First-principles data

formula	space group	method	remark	result
Fe1 Si1 W1	Cmcm, #63	DFT-r2SCAN	-	density ρ 12.06 g/cm^3; decomposition energy ΔE<sub>d</sub> (compound minus competing phases) -66 meV/atom; atomization energy per atom 6.03 eV per atom; total density of states (TDOS) at E<sub>F</sub> 0.44 per eV per atom
Ce1 P1 Pt5	P4/mmm, #123	DFT-r2SCAN	-	formation energy per atom -0.76 eV per atom
P1 Ru1 S1	P2<sub>1</sub>/c, #14	DFT-HSE06	-	calculated minimum direct band gap 1.82 eV
H1 P1 Zr1	P-6m2, #187	r2SCAN+rVV10	-	formation energy per atom -1.19 eV per atom
F6 Hf1 Mn1	R-3, #148	r2SCAN+U	-	calculated minimum direct band gap 5.23 eV
KNaZrF6	P312	DFT-PBE	-	formation energy per atom -3.37 eV per atom
Br2 Pt1 S1	P-4m2, #115	DFT-PBE	-	density ρ 4.45 g/cm^3; decomposition energy ΔE<sub>d</sub> (compound minus competing phases) -8 meV/atom; atomization energy per atom 3.15 eV per atom; total density of states (TDOS) at E<sub>F</sub> 0.23 per eV per atom
Ag1 I6 In1 Rb2	P2<sub>1</sub>/c, #14	DFT-HSE06	-	calculated energy gap 1.36 eV
1T-lithium titanium disulfide	-	DFT-PBE	-	density ρ 3.10 g/cm^3; decomposition energy ΔE<sub>d</sub> (compound minus competing phases) -22 meV/atom; atomization energy per atom 4.70 eV per atom; total density of states (TDOS) at E<sub>F</sub> 0.55 per eV per atom
Pd1 S1 Se1	Cc, #9	r2SCAN+rVV10	-	calculated smallest direct bandgap minus fundamental bandgap of an isolated layer 0.20 eV; monolayer ionization potential 5.70 eV; vacuum potential step across an isolated monolayer 0.37 eV; calculated band gap increase from bulk to freestanding monolayer 0.49 eV; areal magnetization of an isolated monolayer 0 μB per nm²
Ga1 Te1 Ti1	I4/mmm, #139	DFT-r2SCAN	-	magnetic moment per atom 0.00 μ_B/atom
La2 Mn2 O9 Sr3	I4mm, #107	r2SCAN+U	-	formation energy per atom -3.00 eV per atom
As4 Cs2 Si2 Zn1	P4<sub>2</sub>/mcm, #132	r2SCAN+rVV10	-	shear modulus 23 GPa; E 57 GPa
Rb2Pt3Te4	Fmmm	DFT-r2SCAN	-	calculated energy gap 1.00 eV
Al2 Cu1 N4 P1	I-42m, #121	DFT-r2SCAN	-	density ρ 4.26 g/cm^3; atomization energy per atom 5.21 eV per atom
Cu1 Hf4 Ni1	I422, #97	DFT-PBE	-	density ρ 12.62 g/cm^3; decomposition energy ΔE<sub>d</sub> (compound minus competing phases) 43 meV/atom; atomization energy per atom 5.86 eV per atom; total density of states (TDOS) at E<sub>F</sub> 0.95 per eV per atom
Cs2 F6 Mg1 Mn1	P4/mmm, #123	r2SCAN+U	-	density ρ 4.93 g/cm^3
Ge1 Mg2 Ni4 O8	I4/mmm, #139	DFT-PBEsol	-	V/N 9.5 Å³ per atom
Co1 Cr1 Dy2 O6	P2<sub>1</sub>/c, #14	DFT-r2SCAN	4f levels left out	calculated minimum direct band gap 0.62 eV
La2FeOsN5	P4/mmm	DFT-r2SCAN	-	magnetic moment per atom 0.24 μ_B/atom
Ca3InP3	Pnma	DFT-r2SCAN	-	formation energy per atom -1.16 eV per atom
Au7 In3 Pd2	P4/mmm, #123	DFT-r2SCAN	-	bulk modulus B<sub>0</sub> 135 GPa
Eu1 Na1 O4 P1	P3m1, #156	r2SCAN+rVV10	the magnetic order is undecided	highest magnetic moment on any atom 6.82 μ_B; μ<sub>0M</sub> 0.93 T; min(E<sub>non</sub>-FM) − E<sub>FM</sub> 1 meV per magnetic atom
C2 Mo1 V1	R-3m, #166	DFT-PBE	-	V/N 9.7 Å³ per atom